{"compound": "Hf2SnS2Se4", "space_group": "P3m1, trigonal", "method": "PET-OMat-S+D3(BJ) (machine-learned potential)", "elastic stiffness c44 [GPa]": 13.11, "Poisson's ratio (Hill)": 0.239}
{"compound": "Nb4Mo3Co2", "space_group": "P-3m1", "method": "PET-OMat-S (machine-learned potential)", "elastic stiffness c44 [GPa]": 64.81, "Poisson's ratio (Hill)": 0.346, "longitudinal sound velocity v_l (polycrystalline) [km s⁻¹]": 5.542, "transverse acoustic velocity v_T in polycrystalline form [km s⁻¹]": 2.689, "Debye temperature from elastic wave velocities [K]": 358.3}
{"compound": "Pd3Sb", "space_group": "Pm-3m, cubic", "system": "fixed Ni3Sb cell", "method": "r2SCAN", "elastic stiffness c44 [GPa]": 176.1, "Poisson's ratio (Hill)": 0.387, "longitudinal sound velocity v_l (polycrystalline) [km s⁻¹]": 7.069, "transverse acoustic velocity v_T in polycrystalline form [km s⁻¹]": 3.030, "Debye temperature from elastic wave velocities [K]": 438.1}
{"compound": "MgGeTe2", "space_group": "P4/mmm, tetragonal", "method": "r2SCAN", "elastic stiffness c44 [GPa]": 27.72, "Poisson's ratio (Hill)": 0.219, "longitudinal sound velocity v_l (polycrystalline) [km s⁻¹]": 4.335, "transverse acoustic velocity v_T in polycrystalline form [km s⁻¹]": 2.599, "Debye temperature from elastic wave velocities [K]": 287.4}
{"compound": "Mg2NiCd", "space_group": "Fm-3m", "method": "PBEsol", "elastic stiffness c44 [GPa]": 54.79, "Poisson's ratio (Hill)": 0.335}
{"compound": "FePt6Pd", "space_group": "P4/mmm, tetragonal", "method": "EAM (force field)", "elastic stiffness c44 [GPa]": 89.77, "Poisson's ratio (Hill)": 0.384, "longitudinal sound velocity v_l (polycrystalline) [km s⁻¹]": 4.413, "transverse acoustic velocity v_T in polycrystalline form [km s⁻¹]": 1.915, "Debye temperature from elastic wave velocities [K]": 264.7}
{"compound": "δ-tantalum(III) nitride", "method": "PBEsol", "elastic stiffness c44 [GPa]": 64.07, "Poisson's ratio (Hill)": 0.338, "longitudinal sound velocity v_l (polycrystalline) [km s⁻¹]": 5.867, "transverse acoustic velocity v_T in polycrystalline form [km s⁻¹]": 2.901, "Debye temperature from elastic wave velocities [K]": 443.2}
{"compound": "Zr2VAg", "space_group": "P4/mmm, tetragonal", "method": "MACE-MPA-0 (machine-learned potential)", "elastic stiffness c44 [GPa]": 30.01, "Poisson's ratio (Hill)": 0.397, "longitudinal sound velocity v_l (polycrystalline) [km s⁻¹]": 3.981, "transverse acoustic velocity v_T in polycrystalline form [km s⁻¹]": 1.647, "Debye temperature from elastic wave velocities [K]": 206.5}